Within DFT (r2SCAN), a B-on-Ga substitution complexed with a Zn-on-Ga substitution (BGa–ZnGa) in zincblende GaAs (space group F-43m, cubic) (charge -1, Cs symmetry, local vibrational mode: the 3rd highest of 3) is found to have a ¹¹B→¹⁰B isotope shift of the harmonic frequency for the defect's B atom of 21.7 1/cm. B on Ga's site next to Cd on Ga's site in wurtzite GaN (space group P63mc) (charge -1, C1 symmetry, local vibrational mode: the 7th highest of 7, in a phonon gap) was studied in DFT (r2SCAN) (remark: its lab check passed, but had no case like this), where its ¹¹B→¹⁰B isotope shift of the harmonic frequency for the defect's B atom equals 4.1 1/cm.